We ran WC on Ni<sub>Co</sub> in SrCo<sub>2</sub>Al<sub>9</sub> (P6/mmm, hexagonal) (1 out of 4) (remark: doubtful: it includes the strain energy of another functional's geometry) and found that its substitutional energy is 0.2 eV.
When MgNiSi<sub>3</sub> (I4mm, tetragonal) is calculated with DFT (r2SCAN), the density of states within about 0.4 eV of the Fermi energy is 0.313 states/eV per atom.
We ran GFN1-xTB (tight binding) on Ga2AlAsP2 (C2221) and found that its V/N is 22 A^3/atom.
We ran hybrid DFT (HSE06) on Fe<sub>8</sub>N(101) (I4/mmm, tetragonal) (t<sub>film</sub> = 16.5 Å) and found that its magnetic moment per atom is 2.5 μB per atom.